Within r²SCAN, hexagonal DyHg2 [P6/mmm] (remark: 4f moments left out; the magnetic order is undecided) is found to have a largest local moment of 0.11 μ_B, a net magnetization of 0.03 T and an absolute spin polarisation at the Fermi level of 23 %.
monoclinic Mn5H2F8 [C2/m] was studied in r²SCAN+U, where its largest local moment equals 4.26 μ_B, its net magnetization equals 0.00 T and its min(E_non-FM) − E_FM equals -52 meV per magnetic atom.